## Sb2Se3 (P21/c), at 300 K
r²SCAN+rVV10 results
median velocity of phonons carrying heat along the worst-conducting direction: 0.96 km s⁻¹
κ-weighted median phonon lifetime for transport along the least conductive direction: 20 ps

## BaGeOF4 (Pbcm), 300 K
r2SCAN results
median group velocity of heat-carrying phonons along the direction of highest thermal conductivity: 2.0 km s⁻¹
median relaxation time τ of the heat carriers in the direction of maximum thermal conductivity: 2.8 ps

## YBi2O4Cl (P4/mmm), at 600 K
r2SCAN results
median velocity of phonons carrying heat along the worst-conducting direction: 1.3 km s⁻¹
κ-weighted median phonon lifetime for transport along the least conductive direction: 12 ps

## gallium antimonate (Cmmm), 600 K
r2SCAN results
median velocity of phonons carrying heat along the worst-conducting direction: 2.7 km s⁻¹
κ-weighted median phonon lifetime for transport along the least conductive direction: 5.1 ps